Simulation summary

## HfZrO4 [Pc], Mg on Hf's site next to Sc on Hf's site, polar orthorhombic phase, Hf and Zr in alternate (001) planes, charge -1, atom: Mg with 7 O at 1.98 to 2.39 Å, part of the defect
r2SCAN ΔSCF results
remark: such values missed their lab check, which had only other elements; the frozen core may make Mg's shifts 10 to 20% too large
core-level Mg 2p binding-energy shift (relative to Mg on Hf's site at charge -2): 0.00 eV
initial-state part of the Mg 2p shift (relative to Mg on Hf's site at charge -2): 0.04 eV
final-state (screening) part of the Mg 2p shift (relative to Mg on Hf's site at charge -2): -0.04 eV

## 4H-silicon carbide [P63mc, No. 186], Mg atom occupying a Si lattice site neighboring a P atom occupying a Si lattice site, 4H polytype, charge -1, on the Si site with 4 C at 1.88 to 1.89 Å, atom: Mg with 4 C at 2.07 to 2.11 Å, part of the defect
HSE06 ΔSCF on r2SCAN geometries results
remark: such values missed their lab check, which had only other elements; the frozen core may make Mg's shifts 10 to 20% too large
core-level Mg 2p binding-energy shift (relative to Mg on Si's site at charge -2): 0.49 eV

## magnesia, Na atom occupying a Mg lattice site neighboring H in an interstitial position, charge 0, atom: Mg with 6 O at 1.98 to 2.29 Å and 1 H at 2.00 Å, 2.0 Å from the defect
r2SCAN ΔSCF results
remark: such values missed their lab check, which had only other elements; the frozen core may make Mg's shifts 10 to 20% too large
core-level Mg 2p binding-energy shift (relative to the perfect crystal): 0.30 eV
initial-state part of the Mg 2p shift (relative to the perfect crystal): 0.33 eV
final-state (screening) part of the Mg 2p shift (relative to the perfect crystal): -0.03 eV

## monoclinic zirconium dioxide, Mg atom occupying a Zr lattice site neighboring a Sc atom occupying a Zr lattice site, charge -1, atom: Mg with 7 O at 2.04 to 2.32 Å, part of the defect
PBEsol ΔSCF on r2SCAN geometries results
remark: such values missed their lab check, which had only other elements; the frozen core may make Mg's shifts 10 to 20% too large
core-level Mg 2p binding-energy shift (relative to Mg on Zr's site at charge -2): 0.30 eV

## monoclinic gallium(III) oxide, Mg atom occupying a Ga lattice site neighboring the Ga self-interstitial, charge 0, on the Ga site with 6 O at 1.94 to 2.08 Å, atom: Mg with 6 O at 1.90 to 2.24 Å and 1 Ga at 2.56 Å, part of the defect
PBEsol ΔSCF on r2SCAN geometries results
remark: such values missed their lab check, which had only other elements; the frozen core may make Mg's shifts 10 to 20% too large
core-level Mg 2p binding-energy shift (relative to Mg on Ga's site at charge -1): 1.05 eV

## monoclinic hafnia, Mg atom occupying a Hf lattice site neighboring a Zr atom occupying a Hf lattice site, charge 0, atom: Mg with 7 O at 2.03 to 2.33 Å, part of the defect
HSE06 ΔSCF on r2SCAN geometries results
remark: such values missed their lab check, which had only other elements; the frozen core may make Mg's shifts 10 to 20% too large
core-level Mg 2p binding-energy shift (relative to Mg on Hf's site at charge -2): 0.64 eV

## gallium(III) nitride, Mg atom occupying a Ga lattice site neighboring a S atom occupying a N lattice site, charge 0, atom: Mg with 3 N at 1.99 Å and 1 S at 2.36 Å, part of the defect
r2SCAN ΔSCF results
remark: such values missed their lab check, which had only other elements; the frozen core may make Mg's shifts 10 to 20% too large
core-level Mg 2p binding-energy shift (relative to Mg on Ga's site at charge -1): 0.66 eV
initial-state part of the Mg 2p shift (relative to Mg on Ga's site at charge -1): 0.72 eV
final-state (screening) part of the Mg 2p shift (relative to Mg on Ga's site at charge -1): -0.06 eV

## h-BN [P63/mmc], Mg on B's site next to a vacancy of N, at the measured lattice, charge -2, atom: Mg with 3 N at 1.92 to 2.34 Å and 2 B at 2.29 to 2.30 Å, part of the defect
HSE06 ΔSCF on r2SCAN geometries results
remark: such values missed their lab check, which had only other elements; the frozen core may make Mg's shifts 10 to 20% too large
core-level Mg 2p binding-energy shift (relative to Mg on B's site at charge -1): -0.78 eV

## rhombohedral LAO, Mg atom occupying an Al lattice site neighboring H in an interstitial position, charge -2, atom: Mg with 6 O at 1.99 to 2.06 Å and 1 H at 2.09 Å, part of the defect
r2SCAN ΔSCF results
remark: such values missed their lab check, which had only other elements; the frozen core may make Mg's shifts 10 to 20% too large
core-level Mg 2p binding-energy shift (relative to Mg on Al's site at charge -1): 0.08 eV
initial-state part of the Mg 2p shift (relative to Mg on Al's site at charge -1): 0.08 eV
final-state (screening) part of the Mg 2p shift (relative to Mg on Al's site at charge -1): 0.00 eV